## ordered Mg0.6Zn0.4O in R-3m, No. 166
PET-OMat-S (machine-learned potential) results
G_Hill: 81.26 GPa
polycrystalline Young's modulus (Hill): 207.0 GPa
stiffness matrix element C11: 288.9 GPa
stiffness matrix element C12: 92.32 GPa
stiffness matrix element C13: 76.83 GPa
stiffness matrix element C33: 302.5 GPa

## AlCuNiZr in P-3m1, No. 164
WC results
DOS within ~0.2 eV of EF: 0.532 states/eV per atom
energy relative to the F-43m phase: -0.78 meV atom⁻¹

## ordered Ga0.6Al0.4P0.4Sb0.6 in R3m, No. 160
rev-vdW-DF2 results
remark: doubtful: the gap is so narrow that the bands may be crossed or inverted
calculated smallest direct gap: 0.120 eV

## BiTeF in P63mc, -1% biaxial strain in the (0001) plane
r²SCAN results
εzz (z normal to the (0001) plane): 1.265 %

## cubic perovskite Cl3CsMg
B3PW91 results
V/N: 26.6 A^3/atom

## CoIrW2 in P4/mmm, No. 123
PBEsol results
ΔHf: -0.12 eV/atom

## NbO6Pb2Ti in P4/mmm, No. 123, +1% biaxial strain in the (001) plane
r²SCAN results
DOS within ~0.2 eV of EF: 0.248 states/eV per atom
E_strained − E_unstrained: 2.889 meV atom⁻¹
mean in-plane stress σ∥ (positive = tensile): 3.517 GPa

## ScTiAl6 in P-6m2
r²SCAN results
basal-plane resistivity due to electron-phonon scattering at room temperature: 20.22 μΩ-cm
phonon-limited electrical resistivity ρc at room temperature: 25.03 μΩ-cm
total EPC strength λ: 0.282
electron mean free path λ (300 K): 8.972 nm

## CHf2O in P4/nmm, No. 129
LDA results
V/N: 11.6 A^3/atom

## TiMo3Si2C6 in P3m1, -0.75% uniaxial strain along [0001]
PBEsol results
DOS within ~0.4 eV of EF: 0.430 states/eV per atom
E_strained − E_unstrained: 0.593 meV atom⁻¹
uniaxial tensile stress (negative in compression): -2.325 GPa

## ordered PbZnS1.5Te0.5 in P3m1, No. 156
WC results
remark: without LO-TO splitting
highest phonon wavenumber at q = 0 (without LO–TO splitting): 304 cm^-1

## N2NbTi in Pmc21, No. 26
r²SCAN results
ΔHf: -1.43 eV/atom